Computed values

[r2SCAN+SOC] Ga4PN3 [Pm-3m, no. 221] (remark: doubtful: the cell and its end members may not have kept one structure): energy relative to the composition-weighted average of GaN and GaP in their Fm-3m forms = 407.1 meV/atom